| Compound | Space group | System | Functional | Remark | Result |
|---|---|---|---|---|---|
| amorphous InGaZnO4 of low density (4.75 g/cm³) | - | Ga atom (bonded to 4 O; 2.95 Å from the defect) at an O vacancy holding one H (charge +1; as H on metal; the missing O was bonded to 1 In, 2 Ga and 1 Zn; nearest metals Ga at 1.9 Å, Ga at 2.2 Å, In at 2.3 Å, Zn at 2.5 Å and Ga at 3.0 Å) | HSE06 on r2SCAN geometries | such values missed their lab check; a learned potential made the glass | C_Q (e²qQ/h) of ⁷¹Ga -14.7 MHz |
| alpha-quartz SiO2 | P3221, No. 154 | O_i-H_i complex, q = 0, point group C1 | HSE06 at r2SCAN's lattice | - | d(H···O) from the defect H to the closest acceptor it faces 1.866 Å; length of the defect's O-H bond 0.976 Å |